r2SCAN+rVV10 run on K2MnHf2Se6 (C2/m, monoclinic) finished: V_zz at the K nucleus = -1.86 ×10²¹ V/m², EFG asymmetry parameter η at the K site = 0.09, absolute value of the nuclear quadrupole coupling constant of potassium = 2.71 MHz, position of the highest-frequency peak in the potassium NQR spectrum = 1.36 MHz, V_zz at the Mn nucleus = 0.192 ×10²¹ V/m², EFG asymmetry parameter η at the Mn site = 0.32
r2SCAN+U run on Cr3Sb(PO4)4 (Pm, monoclinic) finished: electron occupation of the 3d subshell per chromium atom = 4.0, occupied Cr 3d band centre relative to the VBM = -3.23 eV, electron occupation of the 5s subshell per antimony atom = 1.8, occupied Sb 5s band centre relative to the VBM = -6.03 eV, electron occupation of the 5p subshell per antimony atom = 1.2, occupied Sb 5p band centre relative to the VBM = -6.03 eV